First-principles data

Task: estimate the HISS result for a silicon dangling bond back-bonded to three silicon atoms near the interface of Al2O3 with Si(001) (0.5 Å into the Si from interface 2, the lower (001) face of Si against Al2O3, total charge +1, reaction: Si-H → bare Si + H in a nearby bond) (remark: one path at one site in one model; the same calculation in HSE06 missed its lab check).
Answer: E_TS (ref. neutral passivated site + h⁺ at the Si VBM) 2.29 eV and final-state energy relative to the neutral passivated site and a hole at the silicon valence-band edge 1.44 eV